At the DFT (PBEsol) level, a (10-10) film of Zr3O (about 8 Å thick, with C for the outermost O) shows a nearest-neighbor distance averaged over all atoms of 2.184 Å, a z_max − z_min of the atomic positions of 6.659 Å and a nearest-neighbor distance between a substituted site and the rest of the film of 2.092 Å. At the DFT (r2SCAN) level, Pt2KRbO4 (010) (Amm2, #38) (9.5 Å film) shows a nearest-neighbor distance averaged over all atoms of 2.154 Å, a film thickness (nucleus to nucleus) of 7.176 Å and a minimum nearest-neighbour distance of 1.958 Å. At the hybrid DFT (HSE06) level, SrCF (010) (C2/m, #12) (6.1 Å film) shows a nearest-neighbor distance averaged over all atoms of 2.018 Å, a film thickness (nucleus to nucleus) of 4.111 Å and a minimum nearest-neighbour distance of 1.242 Å. At the DFT (PBEsol) level, a (001) surface slab of AlAu2 (about 11 Å thick, with Zn for the outermost Au) shows a nearest-neighbor distance averaged over all atoms of 2.679 Å, a z_max − z_min of the atomic positions of 9.111 Å and a nearest-neighbor distance between a substituted site and the rest of the film of 2.719 Å. According to DFT (r2SCAN), the (100) surface of CoAg3Cu2 (C2/m) (12.3 Å film) has a nearest-neighbor distance averaged over all atoms of 2.586 Å, a film thickness (nucleus to nucleus) of 11.17 Å and a minimum nearest-neighbour distance of 2.476 Å. According to DFT (r2SCAN), Pd4Sr2P3 (100) (I-4m2, #119) (8.4 Å film) has a nearest-neighbor distance averaged over all atoms of 2.535 Å, a film thickness (nucleus to nucleus) of 6.570 Å and a minimum nearest-neighbour distance of 2.284 Å. According to DFT (r2SCAN), ZnMgSr2 (110) (P4/mmm, #123) (5.5 Å film) has a nearest-neighbor distance averaged over all atoms of 3.225 Å, a film thickness (nucleus to nucleus) of 3.106 Å and a minimum nearest-neighbour distance of 3.184 Å. At the DFT (r2SCAN) level, SnBe2SiP4 (100) (I-4, #82) (7.8 Å film) shows a nearest-neighbor distance averaged over all atoms of 2.202 Å, a film thickness (nucleus to nucleus) of 7.184 Å and a minimum nearest-neighbour distance of 2.082 Å. At the DFT (r2SCAN) level, Zn2Ag3Sc (10-10) (P6_3/mmc, #194) (7.7 Å film) shows a nearest-neighbor distance averaged over all atoms of 2.648 Å, a film thickness (nucleus to nucleus) of 7.008 Å and a minimum nearest-neighbour distance of 2.534 Å. According to DFT (r2SCAN), Au3SrSi2 (100) (C2/m, #12) (21.9 Å film) has a nearest-neighbor distance averaged over all atoms of 2.584 Å, a film thickness (nucleus to nucleus) of 20.25 Å and a minimum nearest-neighbour distance of 2.410 Å. At the DFT (r2SCAN) level, ZnRuLa (10-10) (P-62m, #189) (18.0 Å film) shows a nearest-neighbor distance averaged over all atoms of 2.653 Å, a film thickness (nucleus to nucleus) of 17.24 Å and a minimum nearest-neighbour distance of 2.530 Å. According to DFT (PBEsol), Au3GeSb (010) (P-1, #2) (12.4 Å film) has a nearest-neighbor distance averaged over all atoms of 2.612 Å, a film thickness (nucleus to nucleus) of 10.94 Å and a minimum nearest-neighbour distance of 2.469 Å. At the DFT (r2SCAN) level, Re4YSi2 (001) (P4_2/mnm, #136) (10.3 Å film) shows a nearest-neighbor distance averaged over all atoms of 2.504 Å, a film thickness (nucleus to nucleus) of 8.436 Å and a minimum nearest-neighbour distance of 2.361 Å. At the DFT (r2SCAN) level, Ti2ScSb (010) (Cmcm, #63) (9.8 Å film) shows a nearest-neighbor distance averaged over all atoms of 2.864 Å, a film thickness (nucleus to nucleus) of 7.025 Å and a minimum nearest-neighbour distance of 2.846 Å. According to DFT (r2SCAN), GaAg3Sr (100) (I4mm, #107) (7.0 Å film) has a nearest-neighbor distance averaged over all atoms of 2.704 Å, a film thickness (nucleus to nucleus) of 4.945 Å and a minimum nearest-neighbour distance of 2.521 Å. According to DFT (PBEsol), PdSr3Ba (110) (Cmc2_1, #36) (22.2 Å film) has a nearest-neighbor distance averaged over all atoms of 2.975 Å, a film thickness (nucleus to nucleus) of 20.97 Å and a minimum nearest-neighbour distance of 2.911 Å.